Simulation summary

r2SCAN on HSE06 geometries predicts that a substitutional calcium impurity at the gallium site adjacent to a substitutional calcium impurity at the gallium site in Ga1 N1 (charge -1, spin 1/2, about Cs symmetry, nucleus: Ga with 4 N at 1.94 to 1.96 Å, 3.36 Å from the atom with the most spin) (remark: the isotropic part lacks core polarization; in a test radical the isotropic part was over 25% off the all-electron value) has an isotropic ⁶⁹Ga hyperfine coupling a of -12.7 MHz and an axial ⁶⁹Ga hyperfine coupling b (A∥ = a + 2b) of 0.52 MHz.